Simulation summary

Q: What does r2SCAN+D3(BJ) give for a vanadium atom occupying a Te lattice site (site 1 of 3) in alpha-As2Te3 (space group C2/m) (x_V = 16.7%) (remark: doubtful: the moment doesn't fit the electron count, so bands are partly filled on this k-mesh)?
A: The net spin moment of the cell is 1.972 μB and the largest spin moment on one atom is 1.972 μB.